Calculated properties

compound, case, functional, remark, result
gaseous SiMe(OSiH3), name: methyl(siloxo)silicon, G0W0@ωB97X-D3(BJ)//ωB97X-D3(BJ), -, "binding energy of occupied level 1 (counted from the highest, with levels of like energy grouped) 8.6 eV; binding energy of occupied level 2 (counted from the highest, with levels of like energy grouped) 12.0 eV; binding energy of occupied level 3 (counted from the highest, with levels of like energy grouped) 12.2 eV; binding energy of occupied level 4 (counted from the highest, with levels of like energy grouped) 13.0 eV; binding energy of occupied level 5 (counted from the highest, with levels of like energy grouped) 14.0 eV; binding energy of occupied level 6 (counted from the highest, with levels of like energy grouped) 14.6 eV"
gaseous IrCp(C2H4)2, name: (cyclopentadienyl)bis(ethylene)iridium, G0W0@ωB97X-D3(BJ)//ωB97X-D3(BJ), not checked against measurements, "binding energy of occupied level 1 (counted from the highest, with levels of like energy grouped) 7.6 eV; binding energy of occupied level 2 (counted from the highest, with levels of like energy grouped) 7.8 eV; binding energy of occupied level 3 (counted from the highest, with levels of like energy grouped) 8.1 eV; binding energy of occupied level 4 (counted from the highest, with levels of like energy grouped) 9.1 eV; binding energy of occupied level 5 (counted from the highest, with levels of like energy grouped) 9.1 eV; binding energy of occupied level 6 (counted from the highest, with levels of like energy grouped) 10.5 eV"
gaseous RuMe4, name: tetramethylruthenium, G0W0@ωB97X-D3(BJ)//ωB97X-D3(BJ), not checked against measurements, "binding energy of occupied level 1 (counted from the highest, with levels of like energy grouped) 7.9 eV; binding energy of occupied level 2 (counted from the highest, with levels of like energy grouped) 10.0 eV; binding energy of occupied level 3 (counted from the highest, with levels of like energy grouped) 10.7 eV; binding energy of occupied level 4 (counted from the highest, with levels of like energy grouped) 13.5 eV; binding energy of occupied level 5 (counted from the highest, with levels of like energy grouped) 14.1 eV; binding energy of occupied level 6 (counted from the highest, with levels of like energy grouped) 21.6 eV"
gaseous C2F3Br, name: bromotrifluoroethylene, G0W0@ωB97X-D3(BJ)//ωB97X-D3(BJ), -, "binding energy of occupied level 1 (counted from the highest, with levels of like energy grouped) 10.0 eV; binding energy of occupied level 2 (counted from the highest, with levels of like energy grouped) 11.8 eV; binding energy of occupied level 3 (counted from the highest, with levels of like energy grouped) 12.6 eV; binding energy of occupied level 4 (counted from the highest, with levels of like energy grouped) 14.5 eV; binding energy of occupied level 5 (counted from the highest, with levels of like energy grouped) 16.2 eV; binding energy of occupied level 6 (counted from the highest, with levels of like energy grouped) 16.9 eV"
gaseous SiCl3(Me-amd), "name: trichloro(N,N'-dimethylacetamidinato)silane", G0W0@ωB97X-D3(BJ)//ωB97X-D3(BJ), -, "binding energy of occupied level 1 (counted from the highest, with levels of like energy grouped) 9.2 eV; binding energy of occupied level 2 (counted from the highest, with levels of like energy grouped) 10.5 eV; binding energy of occupied level 3 (counted from the highest, with levels of like energy grouped) 11.1 eV; binding energy of occupied level 4 (counted from the highest, with levels of like energy grouped) 11.2 eV; binding energy of occupied level 5 (counted from the highest, with levels of like energy grouped) 11.5 eV; binding energy of occupied level 6 (counted from the highest, with levels of like energy grouped) 11.9 eV"
gaseous SnH3F, name: fluorotrihydridotin, G0W0@ωB97X-D3(BJ)//ωB97X-D3(BJ), -, "binding energy of occupied level 1 (counted from the highest, with levels of like energy grouped) 12.4 eV"
gaseous InCl2(NEtMe), name: dichloro(ethylmethylamido)indium, G0W0@ωB97X-D3(BJ)//ωB97X-D3(BJ), -, "binding energy of occupied level 1 (counted from the highest, with levels of like energy grouped) 8.8 eV"
gaseous ZrBr2, name: zirconium dibromide, G0W0@ωB97X-D3(BJ)//ωB97X-D3(BJ), not checked against measurements, "binding energy of occupied level 1 (counted from the highest, with levels of like energy grouped) 7.6 eV; binding energy of occupied level 2 (counted from the highest, with levels of like energy grouped) 8.0 eV; binding energy of occupied level 3 (counted from the highest, with levels of like energy grouped) 11.0 eV; binding energy of occupied level 4 (counted from the highest, with levels of like energy grouped) 11.2 eV; binding energy of occupied level 5 (counted from the highest, with levels of like energy grouped) 11.4 eV; binding energy of occupied level 6 (counted from the highest, with levels of like energy grouped) 12.5 eV"
gaseous InMe2(SH), name: dimethyl(sulfanyl)indium, G0W0@ωB97X-D3(BJ)//ωB97X-D3(BJ), -, "binding energy of occupied level 1 (counted from the highest, with levels of like energy grouped) 9.4 eV"
gaseous AlH2Br, name: bromodihydridoaluminium, G0W0@ωB97X-D3(BJ)//ωB97X-D3(BJ), -, "binding energy of occupied level 1 (counted from the highest, with levels of like energy grouped) 10.9 eV"
gaseous B(NH2)3, name: triaminoborane, G0W0@ωB97X-D3(BJ)//ωB97X-D3(BJ), -, "binding energy of occupied level 1 (counted from the highest, with levels of like energy grouped) 9.3 eV; binding energy of occupied level 2 (counted from the highest, with levels of like energy grouped) 12.0 eV; binding energy of occupied level 3 (counted from the highest, with levels of like energy grouped) 14.3 eV; binding energy of occupied level 4 (counted from the highest, with levels of like energy grouped) 15.9 eV; binding energy of occupied level 5 (counted from the highest, with levels of like energy grouped) 17.3 eV; binding energy of occupied level 6 (counted from the highest, with levels of like energy grouped) 17.8 eV"
gaseous Sb(OMe), name: methoxoantimony, G0W0@ωB97X-D3(BJ)//ωB97X-D3(BJ), not checked against measurements, "binding energy of occupied level 1 (counted from the highest, with levels of like energy grouped) 8.0 eV; binding energy of occupied level 2 (counted from the highest, with levels of like energy grouped) 8.4 eV; binding energy of occupied level 3 (counted from the highest, with levels of like energy grouped) 10.6 eV; binding energy of occupied level 4 (counted from the highest, with levels of like energy grouped) 10.8 eV; binding energy of occupied level 5 (counted from the highest, with levels of like energy grouped) 11.2 eV; binding energy of occupied level 6 (counted from the highest, with levels of like energy grouped) 13.4 eV"
gaseous 4-MeOC6H4NH2, name: 4-methoxyaniline, G0W0@ωB97X-D3(BJ)//ωB97X-D3(BJ), -, "binding energy of occupied level 1 (counted from the highest, with levels of like energy grouped) 7.4 eV; binding energy of occupied level 2 (counted from the highest, with levels of like energy grouped) 9.1 eV; binding energy of occupied level 3 (counted from the highest, with levels of like energy grouped) 10.3 eV; binding energy of occupied level 4 (counted from the highest, with levels of like energy grouped) 11.7 eV; binding energy of occupied level 5 (counted from the highest, with levels of like energy grouped) 12.1 eV; binding energy of occupied level 6 (counted from the highest, with levels of like energy grouped) 12.6 eV"
gaseous V(NH2)4, name: tetraamidovanadium, G0W0@ωB97X-D3(BJ)//ωB97X-D3(BJ), not checked against measurements, "binding energy of occupied level 1 (counted from the highest, with levels of like energy grouped) 7.9 eV; binding energy of occupied level 2 (counted from the highest, with levels of like energy grouped) 9.0 eV; binding energy of occupied level 3 (counted from the highest, with levels of like energy grouped) 9.6 eV; binding energy of occupied level 4 (counted from the highest, with levels of like energy grouped) 10.2 eV; binding energy of occupied level 5 (counted from the highest, with levels of like energy grouped) 12.5 eV; binding energy of occupied level 6 (counted from the highest, with levels of like energy grouped) 12.8 eV"
gaseous Ru(C6H6)(cod), "name: (benzene)(1,5-cyclooctadiene)ruthenium", G0W0@ωB97X-D3(BJ)//ωB97X-D3(BJ), not checked against measurements, "binding energy of occupied level 1 (counted from the highest, with levels of like energy grouped) 6.8 eV; binding energy of occupied level 2 (counted from the highest, with levels of like energy grouped) 6.9 eV; binding energy of occupied level 3 (counted from the highest, with levels of like energy grouped) 7.4 eV; binding energy of occupied level 4 (counted from the highest, with levels of like energy grouped) 7.9 eV; binding energy of occupied level 5 (counted from the highest, with levels of like energy grouped) 8.7 eV; binding energy of occupied level 6 (counted from the highest, with levels of like energy grouped) 10.5 eV"
gaseous Mg(OMe)2, name: dimethoxomagnesium, G0W0@ωB97X-D3(BJ)//ωB97X-D3(BJ), -, "binding energy of occupied level 1 (counted from the highest, with levels of like energy grouped) 10.0 eV"
gaseous In(NHMe)3, name: tris(methylamido)indium, G0W0@ωB97X-D3(BJ)//ωB97X-D3(BJ), -, "binding energy of occupied level 1 (counted from the highest, with levels of like energy grouped) 8.3 eV"